Computed values

* Ga₆PtSr in P4/mmm, no. 123: r2SCAN+rVV10, from the Fermi surface directionally averaged Drude plasma energy 5.41 eV
* Ge₃Rb₈S₈ in Cm, no. 8: r2SCAN+rVV10 magnetic moment 0.00 μB/atom
* CrLiNi₂O₄ in P2/m, no. 10: r2SCAN+U calculated band gap 1.54 eV
* AlFe₂Ga in I4/mmm, no. 139: DFT-r2SCAN maximum local moment m_max 2.31 μ_B, magnetization 0.00 T, unsigned degree of spin polarisation at E_F 0.0 %, energy advantage of parallel spin alignment over the best alternative arrangement -10 meV per magnetic atom
* Ge₃LaTi in P6₃/mmc, no. 194: DFT-r2SCAN calculated band gap 0.00 eV
* Li2MgCl4 in Cmmm: DFT-r2SCAN E_f -2.11 eV per atom
* Li₄MoO₅ in P1̄, no. 2: DD-r2SCANH with spin-orbit coupling calculated band gap 5.42 eV
* Mn₂As₂O₇ (manganese(II) diarsenate) in C2/m, no. 12: r2SCAN+rVV10 density 4.50 g/cm^3, decomposition energy (negative if stable) 44 meV per atom, cohesive energy 4.68 eV per atom